First-principles data

DFT-PBE run on rocksalt indium monophosphide (space group #225) finished: electronic density of states near the Fermi level (within about 0.2 eV) = 0.556 states/eV per atom, Fermi velocity averaged over the Fermi surface = 7.052 10⁵ m/s, Hill-averaged shear modulus GH = 35.34 GPa, Young's modulus (Voigt–Reuss–Hill average) = 91.52 GPa, relative energy vs. the wurtzite polymorph = 237.8 meV/atom, ν (Hill average) = 0.295; vs experiment: InP (F-43m): shear modulus = 33 GPa, Poisson's ratio = 0.36; InP (zincblende, F-43m): Young's modulus = 93.8 GPa (isotropic polycrystal average)